{"formula": "orthorhombic CdKRb₂F₅", "sg": "Immm, no. 71", "xc": "r2SCAN meta-GGA", "mean electron effective mass [m_e]": 0.53}
{"formula": "hexagonal AgBaSb", "sg": "P-6m2, no. 187", "xc": "r²SCAN+rVV10", "mean electron effective mass [m_e]": 0.59}
{"formula": "orthorhombic Mo₄Gd₄O₁₁", "sg": "Pbam, no. 55", "xc": "r²SCAN+U", "mean electron effective mass [m_e]": 4.10}
{"formula": "orthorhombic UAuCsS₃", "sg": "Cmcm, no. 63", "xc": "r²SCAN+rVV10", "mean electron effective mass [m_e]": 2.90}
{"formula": "monoclinic MgCa₃Br₆Cl₂", "sg": "C2/m, no. 12", "xc": "r²SCAN+rVV10", "mean electron effective mass [m_e]": 0.53}
{"formula": "monoclinic C₁₈H₈N₂", "sg": "P2₁/c, no. 14", "xc": "r²SCAN+rVV10", "mean electron effective mass [m_e]": 5.20}
{"formula": "monoclinic OsNa₅O₆", "sg": "C2/m, no. 12", "xc": "r2SCAN meta-GGA", "mean electron effective mass [m_e]": 4.10}
{"formula": "monoclinic C₁₀H₈BrNO₃", "sg": "P2₁, no. 4", "xc": "r²SCAN+rVV10", "mean electron effective mass [m_e]": 5.40}
{"formula": "monoclinic Sb₂OSe₂", "sg": "C2/m, no. 12", "xc": "r²SCAN+rVV10", "mean electron effective mass [m_e]": 0.40}
{"formula": "PbCd2HfO6", "sg": "R3", "xc": "r2SCAN meta-GGA", "mean electron effective mass [m_e]": 0.27}
{"formula": "tetragonal PaK₂Br₂Cl₄", "sg": "I4/mmm, no. 139", "xc": "r²SCAN+rVV10", "mean electron effective mass [m_e]": 7.60}
{"formula": "tetragonal Np₂SrCsO₇", "sg": "P4/mmm, no. 123", "xc": "r2SCAN meta-GGA", "mean electron effective mass [m_e]": 2.60}